DFT results

Within r²SCAN and HSE06, SrCuF4 in Cmc21 (remark: signs depend on the cell's orientation) is found to have a piezoelectric matrix element e15 (stress-charge form) of -0.05 C/m², a piezoelectric matrix element e24 (stress-charge form) of 0.47 C/m², a piezoelectric matrix element e31 (stress-charge form) of 0.08 C/m², a piezoelectric matrix element e32 (stress-charge form) of 0.07 C/m² and a piezoelectric matrix element e33 (stress-charge form) of -0.20 C/m².